α-AgGaO2, +2.25% biaxial strain in (0001), no Poisson relaxation
functional: GLLB-SC
conduction-band effective mass: 0.33 mₑ

chalcopyrite CdSiAs2, biaxial ε∥ = -0.75%, (100) plane
functional: vdW-DF2
conduction-band effective mass: 0.04 mₑ